First-principles data

We ran HSE on PuNiC2 (space group Amm2) and found that its mean density of states in a window of roughly ±0.2 eV centred on E$_F$ is 0.267 states/eV per atom, its degree of spin polarisation around E$_F$ is 28.47 % and its maximum atom-resolved spin moment is 4.553 Bohr magnetons.
When Ge incorporated on the C sublattice (site 6 of 6) in NbTa$_2$Si$_3$C$_6$ (space group P3m1) (sublattice concentration 1/24) is calculated with SOGGA11, the substitution energy E$_{sub}$ is 2.80 eV.
We ran AM05 on Cu$_2$CaSrP$_2$ (space group P$\bar{3}$m1) (remark: doubtful: the average over energy may be far from the value at the Fermi level itself, and can even change the other way) and found that its mean density of states in a window of roughly ±0.4 eV centred on E$_F$ is 0.179 states/eV per atom.
When a nanosheet of Pt$_2$MnSe$_6$ (space group C2/m) (1 layer thick) is calculated with r²SCAN+rVV10, the cleaving energy is 0.32 J m⁻².